Calculated properties

r2SCAN+rVV10 gives monoclinic (NH4)2Cu(C2O4)2 in #14 a rigidity modulus of 11 GPa and a Young's modulus of elasticity of 29 GPa.